## Ag adatom on a free-standing 1H-TaS₂ monolayer containing a single top-layer S vacancy
rev-vdW-DF2 results
remark: the same calculation in r2SCAN+rVV10 missed its lab check
E_bind at the most favourable binding site, free-atom reference, positive when bound: 2.55 eV
ETS (through-sheet penetration, free atom = 0): 1.30 eV
lowest-energy-site energy with respect to bulk silver: 0.21 eV
E_f of the penetration transition state (μ_Ag = bulk Ag): 4.06 eV
energy of the most strongly bound site measured from the adatom state on the pristine sheet: -0.53 eV
transition-state energy of through-layer migration, adatom on the pristine layer as reference: 3.33 eV

## amorphous mixed oxide of indium, gallium and zinc in the atomic proportions 2:3:1, In atom (bonded to 6 O; 2.64 Å from the defect) at interstitial H (charge +1; as a hydroxyl; nearest metals Ga at 2.6 Å, In at 2.6 Å, Ga at 2.7 Å, In at 2.8 Å and In at 3.0 Å)
r2SCAN results
remark: not checked against measurements; a learned potential made the glass; without the cell's charged background, about 0.2 eV higher per unit of positive charge; with the core hole its sign may differ
initial-state ΔBE(In 1s) vs. the In mean in the defect-free film: -0.02 eV
In 1s binding energy shift in the initial-state approximation, relative to the same atom without the defect: 0.32 eV